According to r²SCAN, an O atom (bonded to 1 Ga and 3 Zn; 3.15 Å from the defect) at an O vacancy (charge 0; the missing O was bonded to 1 In, 1 Ga and 1 Zn; nearest metals Zn at 2.2 Å, In at 2.2 Å, Ga at 2.6 Å, Zn at 3.2 Å and Zn at 3.3 Å) in low-density amorphous InGaZnO4 (5.53 g/cm³) (remark: such values missed their lab check; a learned potential made the glass; it may ionize in a larger cell) has a C_Q (e²qQ/h) of ¹⁷O of -2.65 MHz and an electric field gradient asymmetry parameter of 0.82.